Simulation summary

compound  space group  system  theory  result
rhombohedral ScSbSe$_3$  R3m  -  r2SCAN+rVV10  average on-site force constant of Sc 116 N/m; average on-site force constant of Sb 98 N/m; average on-site force constant of Se 89 N/m
monoclinic TiGa$_2$O$_5$  C2/c  electrons as charge carriers  HSE06 + SOC  largest ratio of power factor to scattering time at 300 K 12 ×10¹⁰ W/(m K² s); largest ratio of power factor to scattering time at 600 K 22 ×10¹⁰ W/(m K² s); largest ratio of power factor to scattering time at 900 K 29 ×10¹⁰ W/(m K² s)